* In2SSe2 [Cc, No. 9]: BEEF-vdW energy of formation -0.55 eV/atom
* In2Al2NP3 [Amm2, No. 38]: hybrid DFT (HSE06) lowest optical phonon at the zone centre (negative if imaginary) 55.48 cm⁻¹
* NaCaCO3F [P-6m2, No. 187]: TASK theoretical smallest direct gap 6.613 eV
* Ti2VSi2 [P4/mbm, No. 127], +1% uniaxial strain along [110]: DFT (PBEsol) (remark: without LO-TO splitting) top optical phonon 485 cm-1
* InGa6As5Sb2 [Imm2], -1% biaxial strain in the (001) plane: DFT (r2SCAN) volume 24.9 Å³/atom
* V2CP MAX phase [P63/mmc]: r2SCAN-L density of states within about 0.2 eV of the Fermi level 0.449 states/eV per atom
* Na7LiS4 [Pm]: DFT (r2SCAN) energy of formation -1.28 eV/atom
* Nb3MoRu2 [P4/mmm]: DFT-LDA (remark: doubtful: it includes the strain energy of another functional's geometry) energy of formation -0.18 eV/atom
* AuMgBi [R-3m, No. 166]: DFT (PBEsol) elastic Debye temperature 155.6 K
* Al2NP [R3m, No. 160], -4.5% biaxial strain in the (0001) plane: DFT (PBEsol) lowest optical phonon at the zone centre (negative if imaginary) 141.2 cm⁻¹
* Sc2VAlN [P4/mmm, No. 123]: PBEsol+DMFT largest lasting moment of a d shell in the paramagnet 1.025 μB, largest instantaneous moment of a d shell 2.082 μB, mass enhancement of the quasiparticles 2.080
* PbSnSSe [R3m, No. 160], +1.6% uniaxial strain along [1-100]: DFT (PBEsol) energy relative to the unstrained cell 1.238 meV/atom, uniaxial stress, positive in tension 0.957 GPa
* K2ThCu2S4 [C2/m, No. 12], at 4.5 GPa: DFT (r2SCAN) volume 21.2 Å³/atom
* ordered KSe0.5S0.5 [P6_3mc, No. 186], +4.5% biaxial strain in the (0001) plane: r2SCAN+D3(BJ)-ATM (remark: without LO-TO splitting) top optical phonon 362 cm-1
* NiRhPt4Al6 [I4/mmm, No. 139]: DFT (PBEsol) lowest optical phonon at the zone centre (negative if imaginary) 38.53 cm⁻¹
* RbLiZnTe2 [P3m1, No. 156]: optB86b-vdW mean electron mass 0.13 m_e
* BaZn2BiP [F222, No. 22]: hybrid DFT (HSE06) theoretical band gap 0.00 eV
* BaPdO3 [P6_322, No. 182], on the lattice of CaPdO3: DFT (PBEsol) (remark: without LO-TO splitting) top optical phonon 714 cm-1
* La3SnO [Imm2, No. 44]: MACE-MPA-0 (machine-learned potential) lowest optical phonon at the zone centre (negative if imaginary) 47.19 cm⁻¹
* PdCu2Ag [P4/mmm, No. 123]: MS2 (remark: doubtful) mean Fermi velocity 7.700 10⁵ m/s
* WSnO4 [Cmmm, No. 65]: DFT (r2SCAN) density of states within about 0.4 eV of the Fermi level 0.463 states/eV per atom, shear modulus (Hill average) 95.39 GPa, Young's modulus (Hill average) 250.0 GPa, highest zone-centre vibration of the computed cell 692.8 cm⁻¹, Poisson's ratio (Hill average) 0.310, longitudinal speed of sound in a polycrystal 6.349 km/s
* epsilon-TaN [P-62m, No. 189], +1.6% biaxial strain in the (0001) plane, other dimensions held: PET-OMat-S (machine-learned potential) energy relative to the unstrained cell 13.14 meV/atom, mean in-plane stress, positive in tension 10.99 GPa
* chalcopyrite ZnSnAs2, +0.5% biaxial strain in the (001) plane: HSE12s theoretical smallest direct gap 0.787 eV, energy relative to the unstrained cell 0.297 meV/atom, mean in-plane stress, positive in tension 0.469 GPa; vs measured: unstrained ZnSnAs2 (chalcopyrite, I-42d): band gap = 0.73 eV (at Γ)
* Cs6OTe2 [P-3m1, No. 164]: DFT (r2SCAN) energy of formation -1.24 eV/atom